Simulation summary

the aqueous cleavage of the Ge-O bond of Ge(OH)3-OGe(OH)3 (a cluster model of GeO2) by water, no further explicit waters, etchant at 1 mol/L, direct path with no adduct by LC-ωPBE-D3(BJ)/SMD//B3LYP-D4 (remark: this method missed its lab check; the change with temperature is unreliable) => log10 of the Eyring rate per bond in s⁻¹ (80 °C, in pure water) -4.0, log10 of the Eyring rate per bond in s⁻¹ (160 °C, in pure water) -1.9
the aqueous cleavage of the Si-O bond of Si(C2H5)(CH3)2-OSiH3 (a cluster model of a silylated oxide or low-k film) by HF, 3 further explicit waters, etchant at 1 mol/L, direct path with no adduct by ωB97M-V/C-PCM//B3LYP-D4 (remark: this method missed its lab check; the change with temperature is unreliable) => log10 of the Eyring rate per bond in s⁻¹ (80 °C, 1 mol/L of etchant) -6.4
the aqueous cleavage of the Si-N bond of Si(NH2)3-NH2 (a cluster model of silicon nitride) by HF2⁻, no further explicit waters, etchant at 1 mol/L, associative path by ωB97M-V/C-PCM//B3LYP-D4 (remark: this method missed its lab check; the change with temperature is unreliable; with so few waters the barrier may be far off; ωB97M-V's Si-N barriers are far below those from measured etch rates) => log10 of the Eyring rate per bond in s⁻¹ (80 °C, 1 mol/L of etchant) 1.1
the aqueous cleavage of the Si-O bond of Si((CH2)3NH2)(OH)2-OSiH3 (a cluster model of a low-k film or a silane's monolayer) by water (helped by H3PO4), 3 further explicit waters, etchant at 1 mol/L, associative path by PBE0-D3(BJ)/SMD//B3LYP-D4 (remark: this method missed its lab check; the change with temperature is unreliable) => log10 of the Eyring rate per bond in s⁻¹ (80 °C, 1 mol/L of etchant) 2.1, log10 of the Eyring rate per bond in s⁻¹ (160 °C, 1 mol/L of etchant) 3.9